DFT results

r2SCAN ΔSCF on r2SCAN+rVV10 geometries run on hydroxylated anatase TiO2(001) at a terminal OH coverage of 4.7 nm⁻², surface Ti atom (bonded to 6 O; 1.5 Å below the adsorbate-free surface's top heavy atom) beside intact adsorbed Hf(NMe2)4, coverage 0.78 per nm² (remark: its lab check passed, but had no case like this; the real surface's full reconstruction is left out; at best metastable, as a reacted form is lower; less sure, as electrons probably drifted into a level that the hole pulls down; less sure for a transition metal in a compound) finished: Ti 2p3/2 core-level shift with respect to the substrate line = -0.30 eV, Ti 2p3/2 XPS shift due to final-state effects, measured from the substrate's own peak = -0.10 eV
r2SCAN ΔSCF on r2SCAN+rVV10 geometries run on clean TiN(100), surface Ti atom (bonded to 5 N, and to Cl of the adsorbate; 0.1 Å above the adsorbate-free surface's top heavy atom) beside the adsorbed product of the step TaCl5 → TaCl4* + Cl*, coverage 0.86 per nm² (remark: its lab check passed, but had no case like this; the product may have lower forms) finished: Ti 2p3/2 core-level shift with respect to the substrate line = 0.55 eV, initial-state term of ΔE_B(Ti 2p3/2) relative to the substrate line = 0.62 eV, Ti 2p3/2 XPS shift due to final-state effects, measured from the substrate's own peak = -0.07 eV
PBEsol ΔSCF on r2SCAN+rVV10 geometries run on bare Cu(111), Ti atom (bonded to 4 N, and to Cu of the surface) of intact adsorbed Ti(NMe2)4, coverage 0.67 per nm² (remark: not checked against measurements; less sure for a transition metal in a compound) finished: core-level Ti 2p3/2 binding-energy shift (relative to Ti bonded to 4 N in gaseous Ti(NMe2)4, after adding the adsorbate-free surface's work function) = -0.05 eV
PBEsol ΔSCF on r2SCAN+rVV10 geometries run on bare C54-TiSi2(001), surface Ti atom (bonded to 8 Si, and to Cl and W of the adsorbate; level with the adsorbate-free surface's top heavy atom; one of 2 alike) beside intact adsorbed WCl5, coverage 0.64 per nm² (remark: its lab check passed, but had no case like this; the thin slab distorts; the surface is metastable, as it has a lower form; at best metastable, as a reacted form is lower) finished: Ti 2p3/2 core-level shift with respect to the substrate line = 0.62 eV
HSE06 ΔSCF on r2SCAN+rVV10 geometries run on hydroxylated m-HfO2(-111) slab with 2.3 singly coordinated and 2.3 bridge-bonded OH groups per nm² of surface, Ti atom (bonded to 4 O, and to 2 O of the surface) of intact adsorbed Ti(OiPr)4, coverage 0.57 per nm² (remark: not checked against measurements; less sure for a transition metal in a compound) finished: core-level Ti 2p3/2 binding-energy shift (relative to Ti bonded to 4 O in gaseous Ti(OiPr)4) = 0.33 eV
r2SCAN ΔSCF on r2SCAN+rVV10 geometries run on (101)-oriented α-cristobalite SiO2 with a single-silanol surface concentration of 4.9 × 10¹⁴ cm⁻², Ti atom (in C9H21O3Ti; bonded to 3 O, and to O of the surface) of the adsorbed product of the step O-SiMe3* + Ti(OiPr)4 → O-Ti(OiPr)3* + SiMe3(OiPr) (earlier: SiMe3(NMe2) binds at O-H and loses NMe2 as HNMe2), coverage 0.61 per nm² (remark: not checked against measurements; the product may have lower forms; less sure for a transition metal in a compound) finished: core-level Ti 2p3/2 binding-energy shift (relative to Ti bonded to 4 O in gaseous Ti(OiPr)4) = 0.92 eV, initial-state part of the Ti 2p3/2 shift (relative to Ti bonded to 4 O in gaseous Ti(OiPr)4) = 1.44 eV, final-state (screening) part of the Ti 2p3/2 shift (relative to Ti bonded to 4 O in gaseous Ti(OiPr)4) = -0.52 eV
RPBE ΔSCF on r2SCAN+rVV10 geometries run on clean W(110), Ti atom (bonded to 4 N) of intact adsorbed Ti(NMe2)4, coverage 0.88 per nm² (remark: not checked against measurements; at best metastable, as a reacted form is lower; less sure for a transition metal in a compound) finished: core-level Ti 2p3/2 binding-energy shift (relative to Ti bonded to 4 N in gaseous Ti(NMe2)4, after adding the adsorbate-free surface's work function) = -0.99 eV
PBEsol ΔSCF on r2SCAN+rVV10 geometries run on clean AlN(10-10), Ti atom (in C6H18N3Ti; bonded to 3 N, and to 2 N of the surface) of the adsorbed product of the step Ti(NMe2)4 → Ti(NMe2)3* + NMe2*, coverage 1.08 per nm² (remark: not checked against measurements; the product may have lower forms; less sure, as electrons probably drifted into a level that the hole pulls down; less sure for a transition metal in a compound) finished: core-level Ti 2p3/2 binding-energy shift (relative to Ti bonded to 4 N in gaseous Ti(NMe2)4) = 0.80 eV
HSE06 ΔSCF on r2SCAN+rVV10 geometries run on clean GaN(10-10), Ti atom (bonded to 4 Cl, and to 2 N of the surface) of intact adsorbed TiCl4, coverage 1.01 per nm² (remark: not checked against measurements; partly dissociated, with a bond stretched by over 18%; less sure, as electrons probably drifted into a level that the hole pulls down; less sure for a transition metal in a compound) finished: XPS chemical shift of Ti 2p3/2 vs. Ti bonded to 4 Cl in TiCl4(g) = -2.75 eV